| Crystal | Symmetry | System | Method | Remark | Lowest zone-center optical phonon frequency (negative if imaginary) [cm-1] |
|---|---|---|---|---|---|
| rutile GeO2 | - | at 5 gigapascals | r²SCAN | - | 158.2 |
| wurtzite AlAs | - | - | AM05 | - | 69.73 |
| Ge5Si7 | Cm | - | GFN1-xTB (tight binding) | - | 57.35 |
| Sc2CH2 | I-4m2 | - | r²SCAN | - | 192.8 |
| tetragonal Al1 N2 Sc1 | P4/mmm, tetragonal | (110) biaxial strain, ε = +0.8% | GGA-PBEsol | - | 135.3 |
| monoclinic Ge1 N4 Sn2 | Pm, monoclinic | - | PET-OMat-S (machine-learned potential) | - | -138.4 |
| SiC | P63/mmc | +2% uniaxial strain along [11-20] | CHGNet 0.3.0 (machine-learned potential) | - | 211.5 |
| monoclinic Cu1 Mg1 O4 Zn2 | Cm, monoclinic | - | MACE-MPA-0 (machine-learned potential) | - | 84.69 |
| trigonal Ge1 Sn1 Te4 | P-3m1, trigonal | - | rVV10 | - | 40.18 |
| Ca2SrTi3O9 | Amm2 | - | SevenNet-0 (machine-learned potential) | - | 72.10 |
| Li3Fe3PtO8 | R-3m | - | PET-OMat-S (machine-learned potential) | not the ground state | 99.27 |
| Pt1 Se2 | - | 2D slab, using the HfSe2 cell parameters | GGA-PBE | - | 169.1 |
| KNaF2 | R-3m | +6.75% shear strain between [11-20] and [0001] | GGA-PBEsol | - | 116.8 |
| K2BrI | P4/mmm | - | PET-MAD-S 1.6 (machine-learned potential) | - | 41.04 |
| Pt1 S4 Zr1 | - | 2D slab, -1% in-plane uniaxial strain perpendicular to the shortest lattice vector | GGA-PBEsol | - | -128.8 |
| CuAu-type InGaP2 | - | (001) biaxial strain, ε = +3% | GGA-PBE | - | 82.25 |